According to r²SCAN, C on O's site next to C on O's site in β-Ga2O3 in C2/m (charge +2, on the O site with 3 Ga at 1.84 to 1.94 Å) (remark: such values missed their lab check) has an initial-state shift in O 1s core-electron binding energy (ΔCEBE) from its perfect-crystal value, for a single atom 2.7 Å from the defect center of 0.67 eV, an initial-state O 1s core-level binding-energy shift relative to the perfect crystal, averaged over 2 atoms 2.8 Å from the defect center of 0.65 eV, an initial-state shift in O 1s core-electron binding energy (ΔCEBE) from its perfect-crystal value, for a single atom 3.3 Å from the defect center of 0.79 eV, an initial-state shift in O 1s core-electron binding energy (ΔCEBE) from its perfect-crystal value, for a single atom 3.5 Å from the defect center of 1.19 eV, an initial-state shift in O 1s core-electron binding energy (ΔCEBE) from its perfect-crystal value, for a single atom 3.6 Å from the defect center of 0.89 eV and an initial-state shift in O 1s core-electron binding energy (ΔCEBE) from its perfect-crystal value, for a single atom 3.7 Å from the defect center of 0.91 eV.
At the r²SCAN level, an O atom (bonded to 1 In, 1 Ga and 1 Zn; to 2 In, 1 Ga and 1 Zn without the defect; 3.16 Å from the defect) at interstitial H (charge -1; as a hydroxyl; nearest metals Ga at 2.5 Å, Zn at 2.7 Å, In at 2.8 Å, In at 3.1 Å and In at 3.1 Å) in low-density amorphous InGaZnO4 (4.75 g/cm³) (remark: such values missed their lab check; a learned potential made the glass; metals trap two of the electrons, and in HSE06 such forms are almost never as stable as charge +1; includes a lasting rearrangement of the glass; the sign means little, as η is near 1) shows a ¹⁷O quadrupole coupling constant (C_Q) of -3.18 MHz and an asymmetry parameter of the nuclear quadrupole interaction of 0.96.
At the transition-state theory on r2SCAN+rVV10 level, the reaction [C6H17N2Si]* + RuCp2 → C5H5* + [C6H17N2Si]Ru(C5H5)* (RuCp2 = bis(cyclopentadienyl)ruthenium) at a full inhibitor layer of bis(dimethylamino)dimethylsilane (bound by SiMe2(NMe2)2 → SiC6H17N2* + ½ H2; 1.9 per nm²) on clean (0001) surface of ruthenium (1.57 nm² periodic slab, gas held at 10 Pa) (remark: not checked against measurements; an unconfirmed saddle; the product can fall back, so it assumes a further step that takes 1 s; with estimated vibrations) shows a log10(r_net / s⁻¹) per site at 150 °C, competing reactions neglected of -20.6, a log10(r_net / s⁻¹) per site at 250 °C, competing reactions neglected of -19.3 and a log10(r_net / s⁻¹) per site at 350 °C, competing reactions neglected of -18.3.
At the r2SCAN+rVV10 level, HfCl4 adsorbed on a full inhibitor layer of acetylacetone (enol) (bound by Hacac → C5H7O2* + H*; 2.6 per nm²), less one molecule per cell, on clean (001) surface of C54-type TiSi2 (lateral cell area: 1.57 nm²) (remark: not checked against measurements; the slab has a lower form) shows an adsorption energy of the intact molecule, negative when bound of -3.01 eV.
At the r2SCAN+rVV10 level, adsorbed WCl5 on amorphous SiO2 at an OH coverage of 4.1 groups per nm² (coverage 0.69 × 10¹⁴ cm⁻², molecular state) (remark: one small patch, and a learned potential made the glass; the surface is metastable, as it has a lower form) shows an E_def(surface) of 0.26 eV, a deformation energy of the adsorbate of 0.58 eV, an adsorbate-surface interaction energy E_int at the adsorbed geometry of -1.98 eV, an Ec^nl contribution to E_ads of -0.34 eV, a change in zero-point vibrational energy on adsorption of 0.02 eV and a maximum harmonic frequency of the adsorbate of 399 cm⁻¹.
At the rev-vdW-DF2 level, the reaction CpH* → (Cp)* + H* on Mo/N-terminated β-Mo2N(001) (remark: not checked against measurements) shows a reaction energy relative to isolated adsorbed species, without coadsorbate interactions of 0.10 eV.
According to B2GP-PLYP-D3(BJ)//ωB97X-D3(BJ), the gas-phase dissociation IrCp(CO)(PH3) → Ir(CO)(PH3) + Cp (remark: not checked against measurements) has a BDE at 0 K of 4.18 eV.
According to r2SCAN molecular dynamics, the recoil ejection of Mo from the surface of clean Mo(110) surface after addition of 4.8 H/nm² (kick along the outward normal to the Mo atom, which has 10 Mo-Mo and 2 Mo-H bonds to the surface and lies 1.10 Å below the highest atom, 0.84 nm² cell at 0 K, one trajectory after a recoil of 8.122 eV) has an outward normal displacement of Mo at t = 13.99 fs of 0.55 Å, an outward normal displacement of Mo at t = 27.19 fs of 1.03 Å, an outward normal displacement of Mo at t = 42.59 fs of 1.53 Å, an outward normal displacement of Mo at t = 60.19 fs of 2.03 Å, an outward normal displacement of Mo at t = 79.99 fs of 2.50 Å and an outward normal displacement of Mo at t = 106.39 fs of 3.01 Å.
At the HSE06 + Boltzmann transport with a constant mean free path level, L12 Au3Li (geometry optimized at the r²SCAN level) (remark: the same calculation in r2SCAN missed its lab check; the mean Hall coefficient's sign depends on the scattering that is assumed) shows a low-field Hall coefficient R0 at T = 295 K of -0.882 ×10⁻¹⁰ m³/C.
At the r²SCAN level, polar orthorhombic (Pca21) Hf0.5Zr0.5O2 with La on 12.5% of the cation sites and F on 6.25% of the anion sites (cell relaxed to zero stress, single Hf14Zr14La4O60F4 SQS, all units switched together via the tetragonal structure) (remark: the same calculation in r2SCAN+rVV10 missed its lab check; the tetragonal structure is distorted; real films switch at far lower fields) shows an intrinsic switching field from the maximum slope of the energy path, forward of 11.7 MV/cm and an intrinsic switching field from the maximum slope of the energy path, backward of 5.2 MV/cm.
According to PBE0-D3(BJ)//ωB97X-D3(BJ), the post-reaction complex for the gas-phase ligand metathesis Ir(CH2CHCH2)(CO)3 + BH3 → IrH(CO)3 + BH2CH2CHCH2 (2S+1 = 1) (remark: not checked against measurements) has an enthalpy change from the free reactants at 298 K of -101.9 kJ mol⁻¹.
At the ωB97M-V//ωB97X-D3(BJ) level, electron-impact ion-pair formation from gas-phase TaHCl3 giving TaHCl2⁺ and Cl⁻ (remark: not checked against measurements) shows a thermochemical reaction threshold ΔE(0 K) of 8.84 eV.
According to B2GP-PLYP-D3(BJ)//ωB97X-D3(BJ), gaseous MoO2(NEt2)⁻ (singlet, anion of: (diethylamido)dioxomolybdenum) has a singlet–triplet splitting ΔEST (triplet minus singlet, no ZPE) of 0.47 eV.
At the r2SCAN+rVV10 level, layered hexagonal (held flat) AlN with B on 4.17% of the cation sites (clamped to the wurtzite phase's (0001) plane at -3% biaxial strain, one quasi-random Al46B2N48 cell) shows an average Bader charge of Al of 2.52 e, an average Bader charge of B of 2.33 e and an average Bader charge of N of -2.51 e.
At the r2SCAN+rVV10 level, the reaction NH3(g) → NH2* + H* (dissociative adsorption; NH2 goes to the Ga atom and H to the N atom) at two bonded surface atoms (bare Ga and bare N) on clean GaN(10-10), with one Sc atom in the nearest like top site that isn't bonded to the site (1.32 nm² cell) (remark: this method missed its lab check on barriers; the adsorbed state is at another site) shows a barrier height referenced to the adsorbed state of 0.95 eV.
At the r²SCAN level, a free-standing 0.76 nm thick (100) film of Rh in Fm-3m (4 atomic layers, with 6.9 N atoms/nm² adsorbed in an ordered layer on the top face, 300 K, current along [001]) (remark: not checked against measurements; for the clean film: magnetic here, unlike the bulk, perhaps spuriously; for the clean film: functionals differ widely on its moments) shows a ballistic conductance normalised by that of the bare film for the same transport direction of 0.766.
According to detailed balance with unit sticking on rev-vdW-DF2, I2* on Al-terminated Al3Ta(110) (remark: this method missed its lab check on binding energies; some starts fell apart, so it may be short-lived) has a log10(k_des/s⁻¹) at 200 °C of 0.5, a log10(k_des/s⁻¹) at 300 °C of 3.0 and a log10(k_des/s⁻¹) at 400 °C of 4.8.
At the LDA on r2SCAN+rVV10 geometries level, a shorted capacitor of polar (Pca21) Hf0.5Zr0.5O2 (001) between W(110) electrodes (8 cation planes thick, ordered alloy, at -1% biaxial strain, bcc W strained to fit the film, abrupt single-domain model, polarization counted from cubic fluorite) (remark: not checked against measurements) shows an internal electric field along the film normal (positive along the polarization) of 1.0 MV/cm.
According to HSE06, a Hf-for-Si substitution in 4H-SiC (charge-state-specific ground-state geometry) (remark: not checked against measurements) has a relaxation volume in charge state 0 of 10.1 Å³, a rate of change of formation energy with (001) in-plane biaxial tensile strain at charge 0 of -312 meV/% and a strain derivative of the defect formation energy under uniaxial tension along [100], charge state 0 of -123 meV/%.
At the ωB97M-V//ωB97X-D3(BJ) level, the reaction GeH(OH)3⁺(g) → GeH(OH)2⁺(g) + OH(g) (remark: not checked against measurements) shows a fragmentation energy at 0 K of 1.20 eV.
At the HSE06-D3(BJ)//r2SCAN+rVV10 level, the etch step I2(g) → I (on its neighbour I) + I (on the site's own Ge), with the surface's Ge-I parted, which frees I2 (the first reaction of I2 near the Ge-Si back bond of (*Si)GeI3) on Si(111), with one H on each top Si atom (1.15 nm² cell) (remark: r2SCAN+rVV10 missed its lab check on barriers; another bond may react more easily) shows an E(TS) − E(adsorbed state) of 1.16 eV, a transition-state energy relative to the separated reactants of 0.41 eV, an Eb,rev of 1.13 eV and an overall activation barrier (maximum energy increase from any state to a subsequent one) of 1.16 eV.
According to HISS + transition-state theory with r2SCAN prefactors, H_i in a-In-Ga-Zn-O (In:Ga:Zn = 2:2:1) (model 5 (168 atoms/cell)) (remark: a learned potential made the glass; the activation energy is too high, to judge by measurements) has an activation energy of diffusion for the defect in the +1 charge state, 100–400 °C of 1.47 eV and a log D0 (base 10, D0 in cm²/s) from the Arrhenius relation D = D0 exp(-Ea/kT), q = +1, 100 to 400 °C of -0.7.
According to RPBE//rev-vdW-DF2, the decomposition of chemisorbed or physisorbed SiHI3 to surface-bound SiHI2 and I on Ni/Si-terminated NiSi(111) (remark: the saddle is mainly another motion than the bond's breaking; further bonds break past the saddle; the reactant is unbound in this method, so this means little) has an activation energy from the adsorbed reactant of 0.19 eV.
At the r²SCAN level, an O atom (bonded to 1 In and 3 Zn; 2.66 Å from the defect) at an O vacancy holding two H (charge 0; as two H on metals; the missing O was bonded to 2 In and 2 Zn; nearest metals Zn at 1.8 Å, In at 2.2 Å, In at 2.4 Å, Zn at 3.0 Å and Ga at 3.4 Å) in amorphous In-Ga-Zn oxide (In:Ga:Zn = 1:1:2) (remark: not checked against measurements; a learned potential made the glass; with the core hole its sign may differ) shows an initial-state contribution to the O 1s binding energy shift from the average over O atoms in the defect-free film of 0.22 eV and an initial-state O 1s core-level binding energy shift relative to the same atom in the defect-free structure of -0.19 eV.